According to rev-vdW-DF2//r2SCAN+rVV10, the etch step Cl(g) → Cl (on its neighbour Si), with none of the surface's bonds parted (the first reaction of Cl• near the Si-Si back bond of (*Si)2SiF2; once the site has reacted with 1 F2) on Si(100)-(2×1) passivated with one F per dimer atom (two per dimer) (surface unit cell of 1.18 nm²) (remark: r2SCAN+rVV10 missed its lab check on barriers; a barrierless path may exist; a lower path may exist; another bond may react more easily; its electronic state is in doubt; semilocal DFT tends to lower or remove radicals' barriers; the etchant has already bound at the start; the path was followed in a higher electronic state; the saddle covers only part of the step; the saddle may be that of another motion) has an E$_{b}$,rev of 0.07 eV.